DFT results

r²SCAN+rVV10//rev-vdW-DF2 predicts that C2H2 adsorbed on Si-terminated NiSi2(111) (remark: the same calculation in rev-vdW-DF2 missed its lab check on binding energies) has a Gibbs adsorption energy within the harmonic approximation at 200 °C and 10 Pa of -0.82 eV, a Gibbs adsorption energy within the harmonic approximation at 300 °C and 10 Pa of -0.56 eV and a Gibbs adsorption energy within the harmonic approximation at 400 °C and 10 Pa of -0.30 eV.

optB88-vdW//rev-vdW-DF2 gives NHNH on Rh(111) (remark: the same calculation in rev-vdW-DF2 missed its lab check on binding energies) a Gibbs adsorption energy within the harmonic approximation at 200 °C and 10 Pa of -0.66 eV, a Gibbs adsorption energy within the harmonic approximation at 300 °C and 10 Pa of -0.41 eV and a Gibbs adsorption energy within the harmonic approximation at 400 °C and 10 Pa of -0.15 eV.

rev-vdW-DF2 gives SiH2Br2 adsorbed on Mo(321) (remark: this method missed its lab check on binding energies; some starts fell apart, so it may be short-lived) a Gibbs adsorption energy within the harmonic approximation at 200 °C and 10 Pa of 0.20 eV, a Gibbs adsorption energy within the harmonic approximation at 300 °C and 10 Pa of 0.44 eV and a Gibbs adsorption energy within the harmonic approximation at 400 °C and 10 Pa of 0.68 eV.

rev-vdW-DF2 predicts that CH2NH on (110)-oriented tetragonal MoSi2 with a mixed Mo/Si terminating layer (remark: this method missed its lab check on binding energies) has a Gibbs adsorption energy within the harmonic approximation at 200 °C and 10 Pa of -0.80 eV, a Gibbs adsorption energy within the harmonic approximation at 300 °C and 10 Pa of -0.52 eV and a Gibbs adsorption energy within the harmonic approximation at 400 °C and 10 Pa of -0.25 eV.

rev-vdW-DF2 gives ZnCl2 on Ru(0001) (remark: this method missed its lab check on binding energies; some starts fell apart, so it may be short-lived) a Gibbs adsorption energy within the harmonic approximation at 200 °C and 10 Pa of -0.83 eV, a Gibbs adsorption energy within the harmonic approximation at 300 °C and 10 Pa of -0.60 eV and a Gibbs adsorption energy within the harmonic approximation at 400 °C and 10 Pa of -0.38 eV.

r²SCAN+rVV10//rev-vdW-DF2 predicts that CH3OH on Ni(111) (remark: the same calculation in rev-vdW-DF2 missed its lab check on binding energies) has a Gibbs adsorption energy within the harmonic approximation at 200 °C and 10 Pa of 0.42 eV, a Gibbs adsorption energy within the harmonic approximation at 300 °C and 10 Pa of 0.65 eV and a Gibbs adsorption energy within the harmonic approximation at 400 °C and 10 Pa of 0.87 eV.

RPBE//rev-vdW-DF2 predicts that BH2N(CH3)2 adsorbed on W(110) (remark: the same calculation in rev-vdW-DF2 missed its lab check on binding energies) has a Gibbs adsorption energy within the harmonic approximation at 200 °C and 10 Pa of -0.24 eV, a Gibbs adsorption energy within the harmonic approximation at 300 °C and 10 Pa of 0.05 eV and a Gibbs adsorption energy within the harmonic approximation at 400 °C and 10 Pa of 0.33 eV.

rev-vdW-DF2 predicts that CH3CH2CH3 adsorbed on Al-terminated theta-CuAl2(001) (remark: this method missed its lab check on binding energies) has a Gibbs adsorption energy within the harmonic approximation at 200 °C and 10 Pa of 0.78 eV, a Gibbs adsorption energy within the harmonic approximation at 300 °C and 10 Pa of 0.99 eV and a Gibbs adsorption energy within the harmonic approximation at 400 °C and 10 Pa of 1.20 eV.

rev-vdW-DF2 predicts that HCOOH on Cu(111) (remark: this method missed its lab check on binding energies) has a Gibbs adsorption energy within the harmonic approximation at 200 °C and 10 Pa of 0.73 eV, a Gibbs adsorption energy within the harmonic approximation at 300 °C and 10 Pa of 0.96 eV and a Gibbs adsorption energy within the harmonic approximation at 400 °C and 10 Pa of 1.19 eV.

optB88-vdW//rev-vdW-DF2 predicts that Ni(iPr-amd)2 adsorbed on Ni-terminated δ-Ni2Si(100) (axes b < a < c) (iPr-amd: N,N'-diisopropylacetamidinate) (remark: the same calculation in rev-vdW-DF2 missed its lab check on binding energies) has a Gibbs adsorption energy within the harmonic approximation at 200 °C and 10 Pa of -1.65 eV, a Gibbs adsorption energy within the harmonic approximation at 300 °C and 10 Pa of -1.28 eV and a Gibbs adsorption energy within the harmonic approximation at 400 °C and 10 Pa of -0.92 eV.

RPBE//rev-vdW-DF2 predicts that AlH2(N(CH3)2) adsorbed on Al-terminated Al3Ti(110) (remark: the same calculation in rev-vdW-DF2 missed its lab check on binding energies; some starts fell apart, so it may be short-lived) has a Gibbs adsorption energy within the harmonic approximation at 200 °C and 10 Pa of -0.03 eV, a Gibbs adsorption energy within the harmonic approximation at 300 °C and 10 Pa of 0.25 eV and a Gibbs adsorption energy within the harmonic approximation at 400 °C and 10 Pa of 0.52 eV.

r²SCAN+rVV10//rev-vdW-DF2 gives N(CH3)3 adsorbed on Al-terminated RuAl(100) (remark: the same calculation in rev-vdW-DF2 missed its lab check on binding energies) a Gibbs adsorption energy within the harmonic approximation at 200 °C and 10 Pa of 0.22 eV, a Gibbs adsorption energy within the harmonic approximation at 300 °C and 10 Pa of 0.47 eV and a Gibbs adsorption energy within the harmonic approximation at 400 °C and 10 Pa of 0.72 eV.

r²SCAN+rVV10//rev-vdW-DF2 predicts that SiH2Cl2 on Si-terminated RhSi(011) in the MnP structure, indexed with b < a < c (remark: the same calculation in rev-vdW-DF2 missed its lab check on binding energies; some starts fell apart, so it may be short-lived) has a Gibbs adsorption energy within the harmonic approximation at 200 °C and 10 Pa of 0.63 eV, a Gibbs adsorption energy within the harmonic approximation at 300 °C and 10 Pa of 0.86 eV and a Gibbs adsorption energy within the harmonic approximation at 400 °C and 10 Pa of 1.08 eV.

rev-vdW-DF2 predicts that CO2/CoSi2(110) with mixed Co/Si termination (remark: this method missed its lab check on binding energies) has a Gibbs adsorption energy within the harmonic approximation at 200 °C and 10 Pa of 0.53 eV, a Gibbs adsorption energy within the harmonic approximation at 300 °C and 10 Pa of 0.78 eV and a Gibbs adsorption energy within the harmonic approximation at 400 °C and 10 Pa of 1.03 eV.

r²SCAN+rVV10//rev-vdW-DF2 predicts that SiI2 adsorbed on the (131) surface of C54-phase TiSi2 with mixed Si/Ti termination (lattice parameters a < b < c) (remark: the same calculation in rev-vdW-DF2 missed its lab check on binding energies; some starts fell apart, so it may be short-lived) has a Gibbs adsorption energy within the harmonic approximation at 200 °C and 10 Pa of -1.99 eV, a Gibbs adsorption energy within the harmonic approximation at 300 °C and 10 Pa of -1.72 eV and a Gibbs adsorption energy within the harmonic approximation at 400 °C and 10 Pa of -1.46 eV.

r²SCAN+rVV10//rev-vdW-DF2 predicts that CH3OH* on NiSi(010) (Ni/Si termination, cell with b < a < c) (remark: the same calculation in rev-vdW-DF2 missed its lab check on binding energies) has a Gibbs adsorption energy within the harmonic approximation at 200 °C and 10 Pa of 0.13 eV, a Gibbs adsorption energy within the harmonic approximation at 300 °C and 10 Pa of 0.37 eV and a Gibbs adsorption energy within the harmonic approximation at 400 °C and 10 Pa of 0.60 eV.